crystal & symmetry & measured & functional & remark & result \\
\hline
NiRhSe6 & P-1 & - & HSE06 & - & calculated minimum vertical gap between the valence and conduction bands 1.14 eV \\
CdInAsS & #160 & - & HSE06 & - & calculated minimum vertical gap between the valence and conduction bands 0.92 eV; calculated fundamental gap including spin–orbit effects 0.79 eV; calculated lowest direct energy gap with spin–orbit effects 0.79 eV \\
Fr2Al2As2O7 & #44 & - & r2SCAN & - & calculated minimum vertical gap between the valence and conduction bands 4.06 eV; calculated fundamental gap including spin–orbit effects 4.00 eV; calculated lowest direct energy gap with spin–orbit effects 4.05 eV \\
Ra3MnNb2O9 & #164 & - & HSE06 & - & calculated minimum vertical gap between the valence and conduction bands 3.47 eV; calculated fundamental gap including spin–orbit effects 3.35 eV \\
RbNa2Ag3Sb2 & #166 & - & HSE06 & - & calculated minimum vertical gap between the valence and conduction bands 0.98 eV; calculated fundamental gap including spin–orbit effects 0.80 eV; calculated lowest direct energy gap with spin–orbit effects 0.80 eV \\
Ca(NH3BH3)2(BH4)2 & #41 & - & HSE06 & - & calculated minimum vertical gap between the valence and conduction bands 7.11 eV; calculated fundamental gap including spin–orbit effects 7.08 eV \\
CuTa2F12 & P-1 & - & HSE06 & - & calculated minimum vertical gap between the valence and conduction bands 4.98 eV; calculated fundamental gap including spin–orbit effects 4.97 eV \\
KNpF5 & C2/c & - & HSE06 & - & calculated minimum vertical gap between the valence and conduction bands 4.10 eV \\
Rb2MnFe(CN)6 & #166 & - & HSE06 & - & calculated minimum vertical gap between the valence and conduction bands 4.91 eV \\
C12H18Cl3NO2Si2Ti & P-1 & - & HSE06 & - & calculated minimum vertical gap between the valence and conduction bands 3.00 eV; calculated fundamental gap including spin–orbit effects 3.00 eV \\
KAgNpTe3 & #63 & - & r²SCAN+rVV10 & - & calculated minimum vertical gap between the valence and conduction bands 0.76 eV; calculated fundamental gap including spin–orbit effects 0.66 eV \\
C20H20N10NiO2S4 & #2 & - & HSE06 & - & calculated minimum vertical gap between the valence and conduction bands 3.05 eV; calculated fundamental gap including spin–orbit effects 2.98 eV \\
Na2Ag2ThS4 & C2/m & - & HSE06 & - & calculated minimum vertical gap between the valence and conduction bands 2.57 eV; calculated fundamental gap including spin–orbit effects 2.56 eV; calculated lowest direct energy gap with spin–orbit effects 2.56 eV \\
Cs2(NO2)(NO3) & #46 & - & HSE06 & - & calculated minimum vertical gap between the valence and conduction bands 4.34 eV; calculated fundamental gap including spin–orbit effects 4.25 eV \\
RbKPtS2 & #44 & - & r²SCAN+rVV10 & - & calculated minimum vertical gap between the valence and conduction bands 2.17 eV; calculated fundamental gap including spin–orbit effects 1.49 eV \\
TiI2Cl & #38 & - & HSE06 & - & calculated minimum vertical gap between the valence and conduction bands 2.23 eV; calculated fundamental gap including spin–orbit effects 2.19 eV \\
NaTlCl4 & #88 & - & HSE06 & - & calculated minimum vertical gap between the valence and conduction bands 3.34 eV; calculated fundamental gap including spin–orbit effects 3.33 eV; calculated lowest direct energy gap with spin–orbit effects 3.33 eV \\
Ba2Ca(VO)2(PO4)4 & #7 & - & HSE06 & - & calculated minimum vertical gap between the valence and conduction bands 3.32 eV; calculated fundamental gap including spin–orbit effects 3.29 eV \\
LiCdPS4 & I-4 & - & HSE06 & - & calculated minimum vertical gap between the valence and conduction bands 4.33 eV; calculated fundamental gap including spin–orbit effects 3.98 eV \\
Li6NiBr8 & #225 & - & HSE06 & - & calculated minimum vertical gap between the valence and conduction bands 3.80 eV \\
Tl2InGaBr4 & #10 & - & r²SCAN+rVV10 & - & calculated minimum vertical gap between the valence and conduction bands 1.43 eV; calculated fundamental gap including spin–orbit effects 1.31 eV \\
CuBrCl & #8 & - & HSE06 & - & calculated minimum vertical gap between the valence and conduction bands 2.38 eV \\
LaYO2(CN2) & #156 & - & r2SCAN & - & calculated minimum vertical gap between the valence and conduction bands 4.30 eV \\
Li3PmHo2Te6 & #12 & - & HSE06 & 4f levels left out & calculated minimum vertical gap between the valence and conduction bands 2.18 eV; calculated fundamental gap including spin–orbit effects 1.20 eV; calculated lowest direct energy gap with spin–orbit effects 2.06 eV \\
rock salt caesium chloride & #225 & CsCl (CsCl type, Pm-3m): band gap = 8.3 eV (mostly low-temperature values); CsCl (Pm-3m): band gap = 8.1 eV & HSE06 & - & calculated minimum vertical gap between the valence and conduction bands 6.32 eV; calculated fundamental gap including spin–orbit effects 6.19 eV \\
LiAc3V2O9 & #5 & - & HSE06 & - & calculated minimum vertical gap between the valence and conduction bands 2.45 eV; calculated fundamental gap including spin–orbit effects 2.43 eV \\
CrSn2F6 & #2 & - & HSE06 & - & calculated minimum vertical gap between the valence and conduction bands 4.09 eV; calculated fundamental gap including spin–orbit effects 4.07 eV \\
CsAlP2S7 & C2 & - & r²SCAN+rVV10 & - & calculated minimum vertical gap between the valence and conduction bands 2.96 eV \\
PbV6O11 & #12 & - & HSE06 & - & calculated minimum vertical gap between the valence and conduction bands 1.25 eV \\
SrFeF4 & #15 & - & HSE06 & - & calculated minimum vertical gap between the valence and conduction bands 3.92 eV \\
vanadium disulfate & #1 & - & r²SCAN+U & - & calculated minimum vertical gap between the valence and conduction bands 0.99 eV \\
C14H12Cl2N2O2Os & #15 & - & HSE06 & - & calculated minimum vertical gap between the valence and conduction bands 3.22 eV; calculated fundamental gap including spin–orbit effects 3.08 eV; calculated lowest direct energy gap with spin–orbit effects 3.09 eV \\